Computed values

With LAK, we obtain for a (110)-oriented zinc-blende GaSb surface in F-43m (8.6 Å thin film) (remark: doubtful: it includes the strain energy of another functional's geometry) a surface energy σ of 0.5 J/m².
With PET-MAD-S 1.6 (machine-learned potential), we obtain for a (110)-oriented rock-salt CdS surface (13.4 Å thin film) a surface energy σ of 0.8 J/m².
With LDA, we obtain for the (100) surface of InAlP2 (indium aluminum phosphide) in P-4m2 (6.0 Å thin film) (remark: doubtful: it includes the strain energy of another functional's geometry) a surface energy σ of 1.0 J/m².
Calculations on the (10-10) surface of AuCu3Sn4 intermetallic in P-3m1 (3.6 Å thin film) with PBE+D3(BJ) (remark: doubtful: it includes the strain energy of another functional's geometry) yield a surface energy σ of 1.1 J/m².
With SevenNet-l3i5 (machine-learned potential), we obtain for the (100) surface of NbWCr2N2 (niobium tungsten chromium nitride) in P4/nmm (9.0 Å thin film) a surface energy σ of 2.5 J/m².
With PBE, we obtain for a (11-20)-oriented Pt3Ti3Ge2Si surface in P3m1 (6.3 Å thin film) a surface energy σ of 1.9 J/m².
With SevenNet-l3i5 (machine-learned potential), we obtain for the (110) surface of CoPd2Ni in Pmm2 (4.3 Å film) a surface energy σ of 1.3 J/m².
With PBE, we obtain for the (11-20) surface of CoSi2 (cobalt silicide) in P-3m1 (7.0 Å thin film) a surface energy σ of 1.4 J/m².
Calculations on a (10-10)-oriented wurtzite AlP surface in P63mc (10.0 Å thin film) with AM05 (remark: doubtful: it includes the strain energy of another functional's geometry) yield a surface energy σ of 0.9 J/m².
Calculations on the (10-10) surface of TiMoN2 (titanium molybdenum nitride) in P-3m1 (7.4 Å thin film) with PBE yield a surface energy σ of 2.0 J/m².
Calculations on the (10-10) surface of ZrN (zirconium nitride) in P63/mmc (8.2 Å thin film) with PBE yield a surface energy σ of 2.1 J/m².
With vdW-DF-C09, we obtain for the (100) surface of tetragonal SrHfO3 in I4/mcm (5.7 Å film) (remark: doubtful: it includes the strain energy of another functional's geometry) a surface energy σ of 1.5 J/m².
Calculations on the (010) surface of Y2Mn2AlSb in Amm2 (5.9 Å film) with PBEsol yield a surface energy σ of 1.4 J/m².
Calculations on the (100) surface of In2GaP3 in I-4m2 (6.1 Å film) with PBE+D3 (remark: doubtful: it includes the strain energy of another functional's geometry) yield a surface energy σ of 0.8 J/m².
With PBE+D3, we obtain for a (11-20)-oriented In2NAs surface in P3m1 (7.7 Å thin film) (remark: doubtful: it includes the strain energy of another functional's geometry) a surface energy σ of 0.4 J/m².
With r2SCAN, we obtain for a (100)-oriented PtTiSiGe surface in Pmn21 (7.2 Å thin film) (remark: doubtful: it includes the strain energy of another functional's geometry) a surface energy σ of 1.7 J/m².